Q: What does PBEsol ΔSCF on r2SCAN+rVV10 geometries give for a C atom (in a molecule with no bond to the surface; bonded to 2 O and C) of intact adsorbed acetic acid on (101) face of alpha-cristobalite SiO$_{2}$ carrying 4.9 hydroxyls per square nanometre as single silanols (at a coverage of 0.61/nm²) (remark: its lab check passed, but had no case like this; less sure, as electrons probably drifted into a level that the hole pulls down)?
A: The C 1s binding energy (referenced to the vacuum level of the adsorbate-free surface, calibrated to one measured line) is 295.18 eV.